Computed values

Within PBEsol, interstitially dissolved O at the 53° asymmetric (12 -10 -2 3)/(-4 -6 10 13) grain boundary of hcp Ru (MLFF-screened site, rank 2 out of 161 counting from the most stable, areal solute concentration 0.77 atoms/nm²) (remark: not checked against measurements) is found to have a segregation energy relative to the most stable bulk Ru site (negative = bound) of -2.64 eV.